First-principles data

1. Ba$_{4}$Bi$_{5}$Pb [Pmmm, no. 47]: r2SCAN+rVV10 net magnetic moment μ 0.00 μB/atom
2. CF$_{7}$N [R3m, no. 160]: HSE06+D3 net magnetic moment μ 0.00 μB/atom
3. ClN$_{2}$Y$_{3}$ [P6$_{3}$/mmc, no. 194]: DFT (r2SCAN) net magnetic moment μ 0.00 μB/atom
4. AuGa$_{2}$NaS$_{4}$ [Cm, no. 8]: r2SCANh net magnetic moment μ 0.00 μB/atom
5. As$_{2}$Be$_{3}$GeTe$_{2}$ [P-4m2, no. 115]: DFT (r2SCAN) net magnetic moment μ 0.00 μB/atom
6. rock-salt lutetium monobismuthide [Fm-3m, no. 225]: r2SCAN+rVV10 net magnetic moment μ 0.00 μB/atom
7. ilmenite-type lithium metaniobate [R-3, no. 148]: hybrid DFT (HSE06) net magnetic moment μ 0.00 μB/atom
8. Ca$_{2}$N$_{4}$OSrZn$_{4}$ [R3m, no. 160]: DFT (r2SCAN) net magnetic moment μ 0.00 μB/atom
9. V2H [P42/mnm]: DFT (r2SCAN) net magnetic moment μ 0.00 μB/atom
10. Br$_{3}$H$_{2}$NZn$_{2}$ [C2, no. 5]: hybrid DFT (HSE06) net magnetic moment μ 0.00 μB/atom
11. Bi$_{2}$HfNb [P2$_{1}$/m, no. 11]: r2SCAN+D4 net magnetic moment μ 0.00 μB/atom
12. Al$_{3}$Ti$_{2}$Zn [Cmmm, no. 65]: DFT (r2SCAN) net magnetic moment μ 0.00 μB/atom